First-principles data

Compound & System & Method & Remark & Result \\
\hline
OH-terminated amorphous Al$_{2}$O$_{3}$ (7.2 OH nm⁻²) & reaction [C6H5N]H* + MoO2Cl2 → [C6H5N]MoO2Cl* + HCl at a full inhibitor layer of aniline (bound by aniline + OH* → C6H6N* + H2O; 4.5 per nm²), less one molecule per cell,, 1.11 nm² surface unit cell, gas-phase pressure of 10 Pa & transition-state theory on HSE06-D3(BJ)//r²SCAN+rVV10 & not checked against measurements; one patch of a glass that a learned potential made; the slab has a lower form; with estimated vibrations & log10 of the rate constant of the reaction from the adsorbed state in s⁻¹ (400 °C) 8.5 \\
amorphous indium zinc oxide with an atomic In:Zn ratio of 1:1 & H on metal at an O vacancy holding one H (charge +1) & LAK on r²SCAN geometries & such values missed their lab check, which had only other elements; a learned potential made the glass; some sites include a lasting rearrangement of the glass & size of the quadrupole coupling C_Q of ²H (mean over 12 sites) 0.047 MHz; size of the quadrupole coupling C_Q of ²H (lowest of 12 sites) 0.026 MHz; size of the quadrupole coupling C_Q of ²H (highest of 12 sites) 0.073 MHz; scatter (1σ) of the size of the quadrupole coupling C_Q of ²H (over 12 sites) 0.014 MHz \\